First-principles data

LAK on r²SCAN geometries predicts that an O atom (neighbours Zn at 1.90 Å (which has 4 O), Zn at 2.00 Å (4 O), Zn at 2.02 Å (5 O), Zn at 2.10 Å (4 O); 2.6 Å from the defect) at interstitial H (charge -1; as H on metal; nearest metals Zn at 1.7 Å, Zn at 1.7 Å, Zn at 2.4 Å, Zn at 2.5 Å and Zn at 3.0 Å) in InGaZnO4 (amorphous, quench rate = 270 K/ps) (remark: such values missed their lab check; a learned potential made the glass; usually not the lowest form at this charge) has a quadrupole coupling C_Q of ¹⁷O of 4.14 MHz and a field-gradient asymmetry η of 0.37.